With B3LYP-D4/C-PCM with no outer waters, we obtain for the triply charged cation [In(NH2OH)2(H2O)4]³⁺ in water (octahedral, singlet, ligand bound by 2 O on N, protonated at amine N ×2; ligand, in any protonation state: hydroxylamine) a shortest bond length from In to the ligand's O on N of 2.132 Å, a longest bond length from In to the ligand's O on N of 2.155 Å, a min. In–water bond length of 2.208 angstrom and a longest In–water bond distance of 2.253 angstrom.